First-principles data

Calculations on the (0 0 1) surface of NbPS [Immm] (17.8 Å film) with PBEsol yield a work function Φ of 5.09 eV. Calculations on stannite Cu2CdGeSe4 [I-42m] with HSE06 yield a calculated smallest direct gap of 0.835 eV. When it is measured, the band gap is 1.2 eV (α, stannite type). Calculations on a sheet of TaMoSe4 [C2/m] (2 layers) with PBE+D3(BJ) yield a cleavage energy E_cl of 0.62 J/m². Calculations on Mg replacing Ga (Mg_Ga) in In2GaSb3 [P3m1] (1 in 4) with r2SCAN yield a DOS within ~0.4 eV of E_F of 0.165 states/eV per atom. With PET-OMat-S (machine-learned potential), we obtain for Hf5CP2N2 [Cm] a polycrystalline shear wave velocity of 3.001 km/s and a Debye temperature from elastic wave velocities of 407.5 K. With SevenNet-0 (machine-learned potential), we obtain for Nb2W3 [C2/m] a V/N of 16.9 Å3/atom. With PBEsol, we obtain for Si substituting for In (next to 1 In and 3 Se) in In2SeS [P-6m2] (under +0.8% of biaxial strain in the (0001) plane, 25% Si) a calculated energy gap between occupied and unoccupied states of 0.000 eV. With PBE, we obtain for Ga2AlAs2Sb [P1] a calculated energy gap between occupied and unoccupied states of 0.086 eV. Calculations on a neutral Si-on-Mo antisite (Si_Mo) in WMoSi4 [P4/mmm] (24-atom cell, from the pure elements) with r2SCAN (remark: doubtful: it includes the strain energy of another functional's geometry) yield a defect formation energy of 6.01 eV. With PBE, we obtain for MnFePtNi5 [P4/mmm] a DOS within ~0.4 eV of E_F of 0.857 states/eV per atom, an electron spin polarization in an energy window around E_F of -23.76 % and a highest spin moment of any atom of 3.227 μ_B. Calculations on O substituting for N (site 2 of 4) in Ti8N5 [P-4m2] (1 in 10) with r2SCAN yield a cell length a of 4.192 Å, a c-axis lattice parameter of 8.568 Å, an average distance from the impurity site to the 6 nearest atoms of 2.124 Å and a ΔV/V (per-atom volumes) of -0.117 %. With PBEsol, we obtain for Pb3SiGe4 [P-43m] a DOS within ~0.4 eV of E_F of 0.154 states/eV per atom.